Computed values

When diamond (111) terminated with 2/3 H and 1/3 F under −1.5% strain is calculated with GGA-PBEsol, the surface grafting energy is 0.270 eV per site.